Computed values

r²SCAN-L predicts that In3Se (R-3m) has a density of states within about 0.4 eV of the Fermi energy of 0.387 states/eV per atom.